First-principles data

Within r²SCAN+rVV10, Y8Ge3Se3S (#166) (remark: metallic, and in good metals electrons carry most of the heat) is found to have a bulk/shear modulus ratio of 1.50, a longitudinal wave velocity of 5.12 km s⁻¹, a transverse acoustic velocity of 3.04 km s⁻¹, a mean sound speed of 3.37 km s⁻¹, a TD of 341 K and a κ_min of 0.72 W/m-K.

Tl6SeS2 (#157) was studied in r²SCAN+rVV10, where its bulk/shear modulus ratio equals 2.25, its longitudinal wave velocity equals 2.05 km s⁻¹, its transverse acoustic velocity equals 1.08 km s⁻¹, its mean sound speed equals 1.21 km s⁻¹, its TD equals 117 K and its κ_min equals 0.25 W/m-K.

CaFe2(PO4)2(OH) (#55) was studied in r²SCAN+U, where its bulk/shear modulus ratio equals 2.12, its longitudinal wave velocity equals 7.03 km s⁻¹, its transverse acoustic velocity equals 3.78 km s⁻¹, its mean sound speed equals 4.23 km s⁻¹, its TD equals 565 K and its κ_min equals 1.6 W/m-K.

BaLaAuSe3 (#11) was studied in r²SCAN+rVV10, where its bulk/shear modulus ratio equals 2.03, its longitudinal wave velocity equals 3.37 km s⁻¹, its transverse acoustic velocity equals 1.84 km s⁻¹, its mean sound speed equals 2.05 km s⁻¹, its TD equals 198 K and its κ_min equals 0.41 W/m-K.